Within HSE06-D3//r2SCAN+rVV10, EtCOOH adsorbed on bare Ge(100), with buckled dimers (p(2×2)) (coverage 0.78 per nm², intact) (remark: the same calculation in r2SCAN+rVV10 missed its lab check) is found to have an adsorption energy E_ads (negative = exothermic) of -1.02 eV. Within r2SCAN+rVV10//rev-vdW-DF2, Cl(ads) on Mo(321) (remark: the same calculation in rev-vdW-DF2 missed its lab check) is found to have an E_ads (negative if bound) of -4.90 eV and a formation energy referenced to gas-phase HCl and H2 of -2.63 eV. BH3 adsorbed on fluorinated α-Al2O3(0001), with 15.3 bridging F per nm² (coverage 0.73 per nm², intact) was studied in rev-vdW-DF2//r2SCAN+rVV10 (remark: not checked against measurements; counts from the monomer, though the vapour can be largely dimers), where its adsorption energy E_ads (negative = exothermic) equals -0.18 eV. Within r2SCAN+rVV10, GaEt3 adsorbed on bare anatase TiO2(101) (coverage 0.86 per nm², intact) (remark: not checked against measurements) is found to have an adsorption energy E_ads (negative = exothermic) of -1.44 eV. Within ωB97M-V//r2SCAN+rVV10, W(NtBu)2(NMe2)2 adsorbed on amorphous SiO2 with 4.1 Si-CH3 per nm² (coverage 0.34 per nm², intact) (remark: not checked against measurements; one small patch, and a learned potential made the glass) is found to have an adsorption energy E_ads (negative = exothermic) of -0.98 eV. Within optB88-vdW, acetone adsorbed on bare C54-TiSi2(001) (coverage 0.64 per nm², intact) (remark: not checked against measurements; the thin slab distorts; the surface is metastable, as it has a lower form) is found to have an adsorption energy E_ads (negative = exothermic) of -2.09 eV. CoCp(CO)2 adsorbed on fluorinated wurtzite ZnO(10-10), with 11.9 F per nm² (coverage 0.75 per nm², intact) was studied in rev-vdW-DF2//r2SCAN+rVV10 (remark: not checked against measurements; the surface is metastable, as it has a lower form; a bond of the surface opens), where its adsorption energy E_ads (negative = exothermic) equals -1.13 eV. SiMe3(NEt2) adsorbed on Si(100)-(2×1), with one H on each dimer atom (coverage 0.85 per nm², intact) was studied in ωB97M-V//r2SCAN+rVV10 (remark: not checked against measurements), where its adsorption energy E_ads (negative = exothermic) equals -0.69 eV. O* on clean Ag(111) (coverage 0.87 per nm²) was studied in r2SCAN+rVV10 (remark: this method missed its lab check), where its adsorption energy E_ads (negative = exothermic) equals -3.47 eV and its E_ads (vs. ½ O2) equals -0.64 eV. Within vdW-DF2, Ru(acac)3 adsorbed on bare Cu(111) (coverage 0.67 per nm², intact) (remark: the same calculation in r2SCAN+rVV10 missed its lab check) is found to have an adsorption energy E_ads (negative = exothermic) of -0.08 eV. Within r2SCAN+rVV10, SiH(NMe2)3 adsorbed on a free monolayer of MoS2 (coverage 0.72 per nm², intact) (remark: not checked against measurements) is found to have an adsorption energy E_ads (negative = exothermic) of -0.59 eV. Within r2SCAN+rVV10, AlMe3 adsorbed on hydroxylated β-Ga2O3(010), with 5.8 terminal OH and 5.8 bridging OH per nm² (coverage 0.73 per nm², intact) (remark: not checked against measurements; counts from the monomer, though the vapour can be largely dimers; at best metastable, as a reacted form is lower in r2SCAN+rVV10) is found to have an adsorption energy E_ads (negative = exothermic) of -1.57 eV. CO adsorbed on W(110) was studied in RPBE//rev-vdW-DF2 (remark: the same calculation in rev-vdW-DF2 missed its lab check), where its E_ads (negative if bound) equals -1.52 eV and its formation energy taking CH4(g), H2O(g) and H2(g) as reference states equals 1.20 eV. Within r2SCAN+rVV10//rev-vdW-DF2, Ru(CO)5 adsorbed on Ru/Si-terminated CsCl-type RuSi(110) (remark: the same calculation in rev-vdW-DF2 missed its lab check) is found to have an E_ads (negative if bound) of -2.21 eV and an energy of formation from Ru(s), CH4(g), H2O(g) and H2(g) of 9.52 eV. N2H4 adsorbed on the (111) face of iridium with an existing adlayer of 3.1 acac/nm² (1.61 nm² cell, acac: acetylacetonate) was studied in r2SCAN+rVV10//rev-vdW-DF2 (remark: the same calculation in rev-vdW-DF2 missed its lab check on clean surfaces; the layer rearranges into a higher form than its reference, and a lower one may exist; the layer has a lower arrangement that the search missed; the search may have missed a lower arrangement of the layer), where its E_ads (negative if bound) equals -1.86 eV. adsorbed AlHBr2 on the Al-terminated γ-TiAl(110) surface was studied in optB88-vdW//rev-vdW-DF2 (remark: the same calculation in rev-vdW-DF2 missed its lab check), where its E_ads (negative if bound) equals -2.07 eV and its formation energy referenced to solid Al and gas-phase HBr and H2 equals -3.95 eV. Within rev-vdW-DF2//r2SCAN+rVV10, MgCp2 adsorbed on hydroxylated monoclinic HfO2(-111), with 2.3 terminal OH, 2.3 bridging OH and 2.3 H2O per nm² (coverage 0.76 per nm², intact) (remark: not checked against measurements; partly dissociated, with a bond stretched by over 18%; a bond of the surface opens) is found to have an adsorption energy E_ads (negative = exothermic) of -1.12 eV. Ti(OiPr)4 adsorbed on β-Si3N4(0001) with 6.0 F and 6.0 NH per nm² (coverage 0.67 per nm², intact) was studied in HSE06-D3//r2SCAN+rVV10 (remark: not checked against measurements), where its adsorption energy E_ads (negative = exothermic) equals -1.12 eV. Within r2SCAN+rVV10, SiMe3(OMe) adsorbed on TiN(111), with a full layer of O in the places of the next N (coverage 1.08 per nm², intact) (remark: not checked against measurements; an idealized termination; a bond of the surface opens) is found to have an adsorption energy E_ads (negative = exothermic) of -0.86 eV. Within rev-vdW-DF2, a CH2CCH2 surface species on tetragonal MoSi2(110) with Mo and Si in the outermost layer (remark: this method missed its lab check) is found to have an E_ads (negative if bound) of -2.44 eV and a formation energy referenced to gas-phase CH4 and H2 of 2.27 eV. Within optB88-vdW//rev-vdW-DF2, C2H2 adsorbed on the Si-terminated NiSi2(111) surface (remark: the same calculation in rev-vdW-DF2 missed its lab check) is found to have an E_ads (negative if bound) of -1.86 eV and a formation energy referenced to gas-phase CH4 and H2 of 2.57 eV. NH3 adsorbed on Ru(0001) precovered with 1.3 dmbd per nm² (1.59 nm² cell, dmbd: 2,3-dimethylbutadiene) was studied in rev-vdW-DF2 (remark: this method missed its lab check on clean surfaces), where its E_ads (negative if bound) equals -1.00 eV. the Al[CH3CH(CH2)CH3]2I adsorbate on the Al-terminated Al3Ta(110) slab was studied in RPBE//rev-vdW-DF2 (remark: the same calculation in rev-vdW-DF2 missed its lab check; some starts fell apart, so it may be short-lived), where its E_ads (negative if bound) equals -0.23 eV and its energy of formation from Al(s), CH4(g), HI(g) and H2(g) equals 5.11 eV.